Simulation summary

Task: estimate the r²SCAN+rVV10 result for magnesium-doped o-Hf<sub>0.75</sub>Zr<sub>0.25</sub>O<sub>2</sub> (Pbcn), dopant content 3.12% of cation sites, compensating oxygen-vacancy content 1.56% of oxygen sites (0 GPa, Hf<sub>23</sub>Zr<sub>8</sub>MgO<sub>63</sub> quasirandom supercell, single configuration) (remark: not checked against measurements).
Answer: shortest edge of the pseudocubic cell 4.939 Å, middle edge of the pseudocubic cell 5.198 Å and longest edge of the pseudocubic cell 5.670 Å

Task: estimate the HSE06-D3(BJ)//r²SCAN+rVV10 with a CCSD(T) cluster correction result for the etch step (*O)SiF3 + *Si-F → *O-*Si + SiF4(g) (SiF4 leaving, with a neighbour's F; once the site has reacted with 2 HF) on SiO<sub>2</sub> (amorphous, F coverage 4.1 nm⁻²) (at the Si atom initially coordinated to three F at 1.56, 1.57 and 1.57 Å and one O at 1.60 Å, breaking the 1.60 Å bond, 1.45 nm² supercell) (remark: r2SCAN+rVV10 missed its lab check on desorption; one patch of a glass that a learned potential made; one site of one small amorphous model; the surface is metastable, as it has a lower form).
Answer: reaction energy (to the separated products) 2.62 eV and desorption energy of the gaseous product 0.45 eV

Task: estimate the r²SCAN with a full core hole result for an O atom (neighbours In at 2.08 Å (which has 5 O), In at 2.10 Å (6 O), In at 2.13 Å (5 O); 2.38 Å from the defect) at an O vacancy (charge +2; the missing O was bonded to 3 In and 1 Ga; nearest metals In at 2.1 Å, Ga at 2.2 Å, In at 2.3 Å, In at 2.6 Å and Ga at 3.4 Å) in amorphous In-Ga oxide (In:Ga = 1:1) (1 eV broadening, energy scale calibrated to ZnO's measured peak) (remark: such values missed their lab check; a learned potential made the glass).
Answer: onset of the O K-edge absorption (where the cross-section reaches 0.25 Mb) 531.22 eV, centroid of the O K-edge absorption (over 528 to 548 eV) 538.85 eV, peak energy of the O K-edge absorption (1st of 3 peaks) 532.7 eV, peak energy of the O K-edge absorption (2nd of 3 peaks) 539.6 eV and peak energy of the O K-edge absorption (3rd of 3 peaks) 546.1 eV

Task: estimate the rev-vdW-DF2 result for the surface reaction CH<sub>3</sub>CH<sub>2</sub>OH_ads → CH<sub>3</sub>CHOH_ads + H_ads on Ir(111) with 7.8 × 10¹⁴ cm⁻² of preadsorbed Cl (surface cell area 1.03 nm²) (remark: this method missed its lab check on clean surfaces' barriers; the layer rearranges into a higher form than its reference, and a lower one may exist; the search may have missed a lower arrangement of the layer; the barrier may be too low, as DFT didn't follow the whole path).
Answer: activation barrier from the adsorbed reactant 1.02 eV